CCSD(T)//ωB97X-D3(BJ) run on the gas-phase dissociation Si(iBu)Cl3 → Si(iBu)Cl2 + Cl (remark: not checked against measurements) finished: bond dissociation energy at 0 K = 4.77 eV
B2GP-PLYP-D3(BJ)//ωB97X-D3(BJ) run on gas-phase dissociation P(NH2)(NHtBu)2 → P(NH2)(NHtBu) + NHtBu (remark: not checked against measurements) finished: bond dissociation energy at 0 K = 3.19 eV
CCSD(T)//ωB97X-D3(BJ) run on gas-phase dissociation GaMe(NEt2) → Ga(NEt2) + CH3 (remark: not checked against measurements) finished: bond dissociation energy at 0 K = 1.08 eV
CCSD(T)//ωB97X-D3(BJ) run on gas-phase dissociation VCl3(SMe) → VCl3 + SMe (remark: not checked against measurements; some of this molecule's thresholds have a large triples correction) finished: bond dissociation energy at 0 K = 2.55 eV